Crystal; Symmetry; Case; Theory; Remark; Result
cubic W; Im-3m; substitutional Be impurity (Be_W); RPBE + defect scattering theory; spin-orbit coupling would change it; residual resistivity per atomic percent in the dilute limit 8.21 μΩ cm per at.%
gas-phase reaction MoO2Br2 + Si(OCH3)(OSiH3)3 → MoO2(OSi(OSiH3)3)Br + CH3Br; -; "second reactant: a molecular model of a methoxy group; surface modeled: silica"; transition-state theory with Eckart tunneling on ωB97M-V//ωB97X-D3(BJ); not checked against measurements; "log₁₀ reaction probability per collision (100 °C, high-pressure limit) -34.7; log₁₀ reaction probability per collision (200 °C, high-pressure limit) -29.0; log₁₀ reaction probability per collision (300 °C, high-pressure limit) -25.3; log₁₀ reaction probability per collision (400 °C, high-pressure limit) -22.6"
Ce-doped SnO2 (P42/mnm, 6.25% of Sn sites substituted, 1.7×10²¹ cm⁻³); -; periodic array of neutral dopants, at the undoped r2SCAN lattice, no spin-orbit coupling; TASK on r2SCAN geometries; not checked against measurements; number of free carriers per dopant atom in the host bands 0.00
4H-SiC; P63mc; Cr incorporated on the Si sublattice (Cr_Si), 4H polytype, charge 0, spin 1, on the quasi-cubic site of Si, about C3v symmetry, nucleus: C with 3 Si at 1.88 Å and 1 Cr at 1.97 Å, 1.97 Å from the atom with the most spin; DD-PBE0 on HSE06 geometries; -; "¹³C isotropic hyperfine parameter a_iso -20.5 MHz; ¹³C anisotropic hyperfine parameter b (A∥ = a + 2b) -0.76 MHz; spin-up minus spin-down electron count in the atom's Voronoi cell -0.042 electrons"
CH3CHCH2(a) → CH3CHCH(a) + H(a) on CoAl(110)-Al/Co; -; -; harmonic transition-state theory on rev-vdW-DF2; this method missed its lab check on barriers; "log10 of the forward rate constant in s⁻¹ at 200 °C 11.5; log10 of the forward rate constant in s⁻¹ at 300 °C 11.9; log10 of the forward rate constant in s⁻¹ at 400 °C 12.1; 300 °C reverse rate constant per site at unit coverages, log10(k/s⁻¹) 8.4; log10 of the reactive sticking coefficient at 300 °C 0.0"
the gas-phase dissociative ionization e⁻ + SnCl3(O2CH) → SnCl3 + O2CH⁺ (rearranged) + 2 e⁻; -; -; r2SCAN-D4//ωB97X-D3(BJ); not checked against measurements; 0 K thermochemical threshold energy 11.08 eV
Al3Zr; I4/mmm; Al-Zr divacancy, D023 structure; r2SCAN + transition-state theory with r2SCAN vibrations; "this method missed its lab check on diffusion in compounds; a lower path may exist"; log10 of the defect diffusion coefficient along the c axis in cm²/s at 300 °C -25.8
gaseous TaF5(NHMe2); -; name: (dimethylamine)pentafluorotantalum; ωB97M-V//ωB97X-D3(BJ); -; "Ta 5d component of the MO hosting the attached electron after geometry relaxation of the anion 73 %; F 2p component of the MO hosting the attached electron after geometry relaxation of the anion 18 %; portion of the geometry-optimised anion's extra-electron orbital falling outside the shells occupied in the free atoms 9 %; root-mean-square orbital radius r_rms of the excess electron (relaxed anion) 1.4 Å"
Hf0.5Zr0.5O2 in the centrosymmetric orthorhombic Pbcn structure with gallium substituting for 3.12% of the cations and fluorine for 1.56% of the anions; -; stress-free, one quasi-random Zr16Hf15GaO63F cell; HSE06 on r2SCAN+rVV10 geometries; not checked against measurements; computed electronic band gap (counting any defect levels) 6.1 eV
Cu(111): Zn(C2H5)(acac)* -> Zn(C2H5)* + acac*; -; acac: acetylacetonate; optB88-vdW//rev-vdW-DF2; this method puts whole depositions too far uphill; reaction energy with each species adsorbed separately 0.32 eV
isolated O⁰–Ar⁰ atom pair; -; lowest electronic state found, classical scattering by the repulsive part of the potential, by centre-of-mass energy; scalar-relativistic CCSD(T); not checked against measurements; "σMT(E = 100 eV) 2.04 Å²; σMT(E = 300 eV) 1.21 Å²; σMT(E = 1000 eV) 0.529 Å²; σMT(E = 3000 eV) 0.209 Å²"
a-Al2O3 (7.2 OH/nm²); -; "C atom (bonded to 3 H and Si; one of 3 alike) of intact adsorbed SiMe3(OH), coverage 0.90 per nm²"; r2SCAN+rVV10; "one small patch, and a learned potential made the glass; the surface is metastable, as it has a lower form"; "r(C-H) 1.09 Å; r(C-Si) 1.86 Å; height along the surface normal, measured from the adsorbate-free slab's topmost heavy atom 0.8 Å"
rutile TiO2; -; (100) film strained 25% of the way to the lattice of RhO2, space group Pnnm; r2SCAN+rVV10; not checked against measurements; "average distance from Ti to its bonded neighbors 1.958 Å; shortest Ti–ligand distance 1.954 Å; Ti effective coordination number 6; max. Ti displacement from ideal site 0.00 Å; max. O displacement from ideal site 0.01 Å"
a regular Si-N bond near the interface of Si3N4 on the polar faces of GaN; -; 1.1 Å into the amorphous Si3N4 from interface 2, the N face, (000-1), of GaN against Si3N4, total charge 0, reaction: Si-N + H2O → Si-OH + H-N; DFT (r2SCAN); "one path at one site in one model; the bonds that change differ from those named; an end point may not be fully relaxed; may include a change elsewhere in the stack; more than one step, with one saddle converged; the path dips below its end; only H's modes are counted, with one too many at the saddle; not checked against measurements"; "zero-point energy correction to the forward activation energy, with hydrogen -0.004 eV; zero-point vibrational energy (ZPVE) correction to the forward barrier height, deuterium case -0.003 eV; ZPVE correction to the reverse reaction barrier with H 0.019 eV; ZPE(transition state) − ZPE(final state) for deuterium 0.014 eV; ZPE correction to the reaction energy (H) -0.023 eV; change in reaction energy due to zero-point energy, deuterated -0.016 eV"
thermal Ru ALD on Ru(10-15) using sequential pulses of (ethylbenzene)(1,3-butadiene)Ru(0), O2 and H2; -; doses: 10 Pa for 2 s then 100 Pa for 10 s then 100 Pa for 10 s, with 5 s purges, PhEt: ethylbenzene; a mean-field microkinetic model on r2SCAN+rVV10//rev-vdW-DF2 (worse than guessing on published processes); "this model missed its lab check; every site acts as a step edge in the model; the precursor already loosens a ligand as it lands; the model has no sink for the precursor's carbon, so any that stays limits growth; no growth of Ru; that may be false, as this functional puts deposition too far uphill"; net Ru GPC at 100 °C 0.00 atoms/nm²
ZnInGaO4; R3m; W on Zn's site; r2SCAN with HSE06 band edges; a further charge may be stable; "highest stable defect charge state 4 e; lower end of the stable charge-state range 2 e"